{"formula": "Zr2CN", "sg": "No. 141", "xc": "PBEsol", "ab-plane electron-phonon resistivity at 300 K [μΩ cm]": 11.22, "c-axis resistivity due to electron-phonon scattering at 300 K [μΩ cm]": 17.50, "λ_ep": 0.407, "mean free path of electrons at 300 K [nm]": 9.770}
{"formula": "Ga2AlBAs4", "sg": "No. 111", "xc": "HSE06", "remark": "without LO-TO splitting", "highest optical phonon frequency at Γ [cm⁻¹]": 542}
{"formula": "NaAgAlF6", "sg": "No. 5", "xc": "r2SCAN+SOC", "volume per atom [Å^3/atom]": 13}
{"formula": "Al2CoRh3Ni2", "sg": "No. 69", "xc": "PBEsol", "remark": "doubtful: the cell and its end members may not have kept one structure", "energy of mixing ΔE_mix (reference states: AlCo2Ni and AlRh2Ni, both in space group P4/mmm) [meV per atom]": 28.45}
{"formula": "TaNbCo3Cu", "sg": "No. 160", "case": "+3% biaxial strain in the (0001) plane", "xc": "SG4", "volume per atom [Å^3/atom]": 13}
{"formula": "BaCa2FeO5", "sg": "No. 71", "xc": "HSE06", "volume per atom [Å^3/atom]": 13}
{"formula": "CuBTeSe", "sg": "No. 9", "xc": "HSE06", "lowest ω_opt(Γ) (< 0 if imaginary) [cm⁻¹]": 71.09}
{"formula": "BaSrO4", "sg": "No. 65", "case": "+1% biaxial strain in the (100) plane", "xc": "PBEsol+D3", "calculated smallest direct gap [eV]": 2.459}
{"formula": "zinc aluminate spinel", "sg": "No. 227", "case": "-0.75% uniaxial strain along [110]", "xc": "PET-OMAD-S (machine-learned potential)", "E_strain [meV per atom]": 0.479, "applied uniaxial stress (σ > 0 for tension) [GPa]": -2.149}
{"formula": "KRbLaAsSe4", "sg": "No. 10", "xc": "PBEsol", "m_h* (harmonic average over directions) [m₀]": 0.671, "Voigt–Reuss–Hill shear modulus [GPa]": 20.08, "VRH Young's modulus [GPa]": 51.10, "VRH Poisson's ratio": 0.272, "longitudinal sound speed in the polycrystalline material [km s⁻¹]": 3.745}
{"formula": "Ba3Sr3S2Se4", "sg": "No. 8", "xc": "HSE06", "mean separation ⟨d⟩ between barium and its 6 closest neighbors [Å]": 3.222, "mean separation ⟨d⟩ between strontium and its 6 closest neighbors [Å]": 3.164}
{"formula": "Mg5HgO6", "sg": "No. 38", "xc": "BLYP+D3(BJ)", "volume per atom [Å^3/atom]": 12}
{"formula": "RbCrS2", "sg": "R3m", "xc": "PBEsol", "volume per atom [Å^3/atom]": 21}
{"formula": "HfNI (hafnium nitride iodide)", "sg": "No. 129", "case": "on the lattice of ThNI", "xc": "HSE06+D3(BJ)", "calculated energy band gap [eV]": 2.0}
{"formula": "TeO2 (tellurium(IV) oxide)", "sg": "No. 5", "case": "at 6 GPa", "xc": "DD-r2SCANH", "calculated energy band gap [eV]": 4.2, "experiment": "TeO2 (P41212) at ambient pressure: optical gap = 3.5 eV"}
{"formula": "HfTaGe", "sg": "No. 69", "xc": "r2SCAN", "enthalpy of formation [eV atom⁻¹]": -0.5}